trigonal palladium(II,IV) fluoride (PdF3) in P321, #150, (10-10) face, t_film = 10.9 Å
functional: HSE06
near-Fermi-level density of states (DOS, window half-width ≈ 0.2 eV): 0.228 states/eV per atom

PdNi4 in I4/mmm, (100) surface, 8.9 Å film
functional: HSE06
remark: doubtful: the cells may be in different spin or electronic states, so their differences needn't come from the stated change
total magnetic moment per atom: 0.8 μ_B/atom

orthorhombic Cd3HgSe2Te2 in Cmm2, #35, arsenic-on-tellurium substitution, 1 out of 8
functional: LAK
remark: doubtful: it includes the strain energy of another functional's geometry
substitutional energy: 1.5 eV

rhombohedral Y8CTe3S3 in R-3m, #166, phosphorus-on-sulfur substitution, 1 out of 6
functional: GAM
near-Fermi-level density of states (DOS, window half-width ≈ 0.4 eV): 0.469 states/eV per atom

LaZnIn in P31m, Al substituting for Zn (next to 3 In and 6 La), 1 in 9
functional: r2SCAN+D3(BJ)-ATM
near-Fermi-level density of states (DOS, window half-width ≈ 0.4 eV): 0.615 states/eV per atom

tetragonal ScGeO(100) surface in P4/nmm, #129, t_film = 5.5 Å
functional: HSE06
remark: doubtful
vacuum work function: 3.0 eV

BaSr3Se3Te in Immm
functional: PBEsol
incompressibility: 41 GPa

orthorhombic Ba2Au3 in Cmcm, #63
functional: r2SCAN
V/N: 31 Å3/atom

beta-magnesium silicide, molybdenum-on-magnesium substitution, 1 out of 16
functional: HSE06
remark: doubtful: the moment doesn't fit the electron count, so bands are partly filled on this k-mesh
theoretical HOMO-LUMO energy gap ΔE_HL: 0.000 eV
total spin moment m_s of the cell: 2.75 Bohr magnetons
largest local magnetic moment (spin contribution): 1.572 Bohr magnetons

monoclinic Sc4CoRh5Sn4 in Pm, #6
functional: PET-OMat-S (machine-learned potential)
incompressibility: 126 GPa

tetragonal HfNi2Si2 in P4/nmm, #129
functional: r2SCAN
cell length a: 3.700 Å
length of lattice vector c: 9.705 Å

LaScP2, (11-20) film, about 12 Å thick (on the ordered crystal's own axes), with Y for the outermost La
functional: r2SCAN
vacuum work function: 4.0 eV

Mg4Y5Ag in P4/mmm, Hf substituting for Y (site 3 of 3), 1 in 20
functional: HSE06
remark: doubtful: it includes the strain energy of another functional's geometry
substitutional energy: 1.3 eV

rhombohedral SrBi2Al2O7 in R32, #155, germanium-on-aluminum substitution, 1 out of 8
functional: MVS
remark: doubtful
total spin moment m_s of the cell: 0.495 Bohr magnetons
largest local magnetic moment (spin contribution): 0.034 Bohr magnetons

orthorhombic In4AlPSb4 in Imm2, #44
functional: HISS
theoretical bandgap energy: 0.7 eV

tetragonal Nb3WMo4 in P4/mmm, #123, tantalum-on-molybdenum substitution (8-fold site), 12.5% Ta-doped
functional: BEEF-vdW
near-Fermi-level density of states (DOS, window half-width ≈ 0.4 eV): 0.637 states/eV per atom